DFT results

compound; space group; method; remark; highest zone-center phonon frequency [cm-1]
orthorhombic TiGeO4; #31; DFT-r2SCAN; without LO-TO splitting; 836
β-uranyl sulfate; -; DFT-r2SCAN; without LO-TO splitting; 1230
rhombohedral Cu3VTe3Se; #160; DFT-r2SCAN; without LO-TO splitting; 329
Ra2SrF6; P-3m1; DFT-HSE06; without LO-TO splitting; 310
monoclinic Rb2Sr2W3O12; #5; DFT-r2SCAN; without LO-TO splitting; 966
monoclinic RbSbS2; #15; DFT-r2SCAN; without LO-TO splitting; 340
rhombohedral potassium cyanide; #160; DFT-HSE06; without LO-TO splitting; 2176
RbTlO2; R-3m; DFT-HSE06; without LO-TO splitting; 440